First-principles data

Q: What does DFT-PBEsol give for CaAl2Te4 (P4/nbm) (remark: without LO-TO splitting)?
A: The highest optical phonon frequency at Γ is 363 cm^-1.

Q: What does rVV10 give for ZrTe2S6 (C2/m) (-2% biaxial strain parallel to (001)) (remark: without LO-TO splitting)?
A: The highest optical phonon frequency at Γ is 301 cm^-1.